Computed values

Compound  Symmetry  System  Functional  Remark  Result
LaCoSnN  No. 129  -  DFT-r2SCAN  -  crystal density 7.436 g/cm3; mean NN distance 2.294 angstrom; a-axis length 3.935 angstrom; cell length c 9.535 angstrom; average Sn-site bond length (first coordination sphere) 2.167 angstrom
NbPd7  Fm-3m  at 3 GPa  DFT (LDA)  -  volume per atom 14.2 Å³ per atom
Co2Pt2Rh3  R3m  -  DFT-PBEsol  -  average DOS within approximately ±0.2 eV of the Fermi level 1.421 states/eV per atom; spin polarization near E_F -7.70 %; max. atomic spin moment m_s 1.824 Bohr magnetons
Ag₇Cu  No. 139  -  DFT-HSE06  -  elastic stiffness c44 47.34 GPa; polycrystalline Poisson's ratio ν (Hill average) 0.338; longitudinal wave velocity of the polycrystalline aggregate 3.681 km s⁻¹; S-wave velocity of the polycrystalline material 1.822 km s⁻¹; elastic Debye temperature θ_D 236.5 K
Ta₅VRhNi  No. 1  -  DFT-r2SCAN  -  volume per atom 16.0 Å³ per atom
SiH₄  No. 217  (111) in-plane biaxial strain of -0.8%  rVV10  -  strain-induced change in total energy 0.081 meV atom⁻¹; mean in-plane stress σ_∥ (positive = tensile) -0.130 GPa
ScAgMo₂O₈  No. 164  -  DFT-PBEsol  doubtful  harmonic average of the effective mass of holes over crystal directions 8.650 m_e
Al₂TiO₅  No. 58  10 GPa  DFT-HSE06  -  theoretical band-gap energy 5.65 eV
ReSSe  No. 156  -  r2SCAN+D3(BJ)  -  crystal density 8.566 g/cm3; mean NN distance 2.440 angstrom; a-axis length 3.301 angstrom; cell length c 18.32 angstrom; average of the 6 shortest interatomic distances from the Re site 2.451 angstrom
InGa₂Al₃As₆  No. 156  -  DFT-r2SCAN  -  a-axis length 4.050 angstrom; cell length c 20.06 angstrom; crystal density 4.574 g/cm3; mean NN distance 2.473 angstrom
Rb₂LiCrI₆  No. 164  (0001) in-plane biaxial strain of -2.25%  WC  -  theoretical band-gap energy 1.01 eV
TiRu₂Ni₃Al₄  No. 99  -  DFT (LDA)  doubtful: it includes the strain energy of another functional's geometry  E_form -0.67 eV atom⁻¹
InGaCl₆  No. 5  -  r2SCAN+D3(BJ)  -  incompressibility 20 GPa
monoclinic Gd₂O₃  No. 12  -  DFT-PBEsol  -  closest interatomic contact involving gadolinium 2.215 angstrom
Li₃SO₄F  No. 215  -  TPSS  -  conduction-band effective mass 0.68 m_e
V3AlN  Cmcm  on the lattice of V3GaN  PBEsol+DMFT  -  maximum dynamically screened moment of a d shell in the paramagnetic state 0.254 Bohr magnetons; highest instantaneous on-site magnetic moment of the d electrons 1.869 Bohr magnetons; quasiparticle mass enhancement 1.366
Sc₄In₃N₇  No. 139  (001) in-plane biaxial strain of +1%  DFT-r2SCAN  -  strain component in the direction normal to (001) -0.779 %
cyclohexasulfur (S)  -  (0001) in-plane biaxial strain of +1.5%  HSE06+D3  -  strain component in the direction normal to (0001) -0.983 %
Zr₂MnCu  No. 71  +3% (001) biaxial strain, out-of-plane dimension fixed  SG4  -  average DOS within approximately ±0.4 eV of the Fermi level 0.974 states/eV per atom; strain-induced change in total energy 26.45 meV atom⁻¹; mean in-plane stress σ_∥ (positive = tensile) 8.496 GPa
MgCd₃Te₄  No. 115  with the lattice vectors of MgZn₃Te₄  TASK  -  harmonic average of the effective mass of holes over crystal directions 0.325 m_e
TaRuCoAl9  R3  -  DFT-PBEsol  -  theoretical band-gap energy 0.00 eV
Mn₅B₂Si  No. 140  -  DFT-r2SCAN  doubtful: it includes the strain energy of another functional's geometry  E_form -0.33 eV atom⁻¹
MnNi2In3  P4/mmm  at 6 GPa  DFT-HSE06  -  net magnetic moment μ 0.00 Bohr magnetons per atom
Cd2GeS4  I-42m  -  DFT-r2SCAN  -  crystal density 3.970 g/cm3; mean NN distance 2.314 angstrom; a-axis length 5.986 angstrom; cell length c 9.938 angstrom; average of the 3 shortest interatomic distances from the S site 2.439 angstrom